Simulation summary

Compound	Space group	System	Method	Remark	Phonon frequency (below which 50% of the heat is carried) [THz]	Phonon mean free path (below which 50% of the heat is carried) [nm]
corundum (Al$_2$O$_3$)	-	chromium substitutional on aluminum (CrAl), charge state -1, 4 unpaired electrons, free-carrier scattering neglected, defect concentration 1 × 10²⁰ cm⁻³, T = 300 K, RTA	PBEsol (partly with r2SCAN force constants) + T-matrix and Boltzmann transport	the same calculation in r2SCAN missed its lab check on dopants that give free carriers; the defect's scattering is probably a little low; leaves out scattering by the defect's spin or reorientation; sensitive to a small gap between the defect's levels	4.1	47
cubic ZnTe	-	carbon substitutional on tellurium (CTe), -2 charge state, 1 × 10²⁰ defects per cm³, at 300 K within the relaxation time approximation, excluding scattering by free carriers	HSE06 (partly with r2SCAN force constants) + T-matrix and Boltzmann transport	the same calculation in r2SCAN missed its lab check on dopants that give free carriers; the defect's scattering is probably a little low	0.89	380
4H-SiC	-	lanthanum substitutional on carbon (LaC), 4H, La displaced from the h C lattice site, +2 charge state, 1 unpaired electron, no free-carrier scattering, defect density 1×10²⁰ /cm³, 300 K, relaxation time approximation	PBEsol (partly with r2SCAN force constants) + T-matrix and Boltzmann transport	the same calculation in r2SCAN missed its lab check on dopants that give free carriers; the defect's scattering is probably a little low; leaves out scattering by the defect's spin or reorientation; from a small supercell, whose images affect the defect strongly; sensitive to a small gap between the defect's levels	4.0	120
rutile GeO2	P42/mnm	W on Ge's site, charge +1, 1 unpaired electron, no free-carrier scattering, 1e20 defects/cm³, 300 K, relaxation-time approximation	HSE06 (partly with r2SCAN force constants) + T-matrix and Boltzmann transport	the same calculation in r2SCAN missed its lab check on dopants that give free carriers; the defect's scattering is probably a little low; leaves out scattering by the defect's spin or reorientation	3.9	50
diamond-cubic Ge	Fd-3m	Ir on Ge's site, neutral, 1 unpaired electron, 1e20 defects/cm³, 300 K, relaxation-time approximation	r2SCAN + T-matrix and Boltzmann transport	this method missed its lab check; leaves out scattering by the defect's spin or reorientation	1.0	490
AlSb	No. 216	cobalt substitutional on aluminum (CoAl), charge state -1, 3 unpaired electrons, free-carrier scattering neglected, defect concentration 1 × 10²⁰ cm⁻³, T = 300 K, RTA	r2SCAN + T-matrix and Boltzmann transport	this method missed its lab check on dopants that give free carriers; the defect's scattering is probably a little low; leaves out scattering by the defect's spin or reorientation	1.7	270
diamond (C)	-	substitutional tellurium (TeC), q = +1, 1 unpaired spin, defect density 1e20 cm⁻³, RTA at 300 K without phonon-carrier scattering	r2SCAN + T-matrix and Boltzmann transport	this method missed its lab check on dopants that give free carriers; leaves out scattering by the defect's spin or reorientation	12	86
MgO	No. 225	zirconium substitutional on magnesium (ZrMg), q = +1, 1 unpaired spin, defect density 1e20 cm⁻³, RTA at 300 K without phonon-carrier scattering	r2SCAN + T-matrix and Boltzmann transport	this method missed its lab check on dopants that give free carriers; the defect's scattering is probably a little low; leaves out scattering by the defect's spin or reorientation	6.0	23
beta-Si$_3$N$_4$	-	interstitial gold atom (Au$_\text{i}$), +1 charge state, 1 × 10²⁰ defects per cm³, at 300 K within the relaxation time approximation, excluding scattering by free carriers	r2SCAN + T-matrix and Boltzmann transport	this method missed its lab check on dopants that give free carriers; the defect's scattering is probably a little low; this method makes the pure crystal's conductivity far too high	6.5	100
ZB GaAs	-	interstitial zinc atom (Zn$_\text{i}$), q = +1, 1 unpaired spin, defect density 1e20 cm⁻³, RTA at 300 K without phonon-carrier scattering	HSE06 (partly with r2SCAN force constants) + T-matrix and Boltzmann transport	the same calculation in r2SCAN missed its lab check on dopants that give free carriers; the defect's scattering is probably a little low; leaves out scattering by the defect's spin or reorientation; from a small supercell, whose images affect the defect strongly	1.4	230
zinc-blende BAs	-	interstitial cobalt atom (Co$_\text{i}$), charge state +1, 2 unpaired electrons, free-carrier scattering neglected, defect concentration 1 × 10²⁰ cm⁻³, T = 300 K, RTA	PBEsol (partly with r2SCAN force constants) + T-matrix and Boltzmann transport	the same calculation in r2SCAN missed its lab check on dopants that give free carriers; leaves out scattering by the defect's spin or reorientation; from a small supercell, whose images affect the defect strongly	2.5	480